DFT results

r²SCAN+rVV10 run on freestanding (100)-oriented tetragonal ZrO2 (P42/nmc) thin film with a thickness of 8 cation layers, indexed on a 3.6 × 3.6 × 5.2 Å cell, with 2 × (O replaced by 2 F) on each face per 37 Å² cell (remark: not checked against measurements; rough, as the bare film leaves this phase) finished: energy of the exchange reaction between the bare film and HF, evolving H2O, per O replaced by 2 F (negative if exothermic) = -2.211 eV
one-shot HSE06 on r²SCAN+rVV10 orbitals and geometries run on freestanding (100)-oriented tetragonal HfO2 (P42/nmc) thin film with a thickness of 8 cation layers, indexed on a 3.6 × 3.6 × 5.2 Å cell, with 3 × (O added as a peroxide) on each face per 37 Å² cell (remark: not checked against measurements; it may have no barrier to the lower form; rough, as the bare film leaves this phase; only metastable) finished: reaction energy per O added to the bare film as a peroxide from O2 (negative if favourable) = 0.885 eV
r²SCAN on r²SCAN+rVV10 geometries run on vacuum-separated Hf0.5Zr0.5O2 (111) slab containing 5 cation planes and constructed from the non-centrosymmetric orthorhombic structure (space group Pca2_1), polar axis c, Hf and Zr in alternate planes, with 3 H2O taken up on each face per 45 Å² cell (remark: the same calculation in r2SCAN+rVV10 missed its lab check; includes the effect of the field from its faces' net charge) finished: [E(slab + n H2O) − E(bare slab) − n E(H2O)]/n = -1.289 eV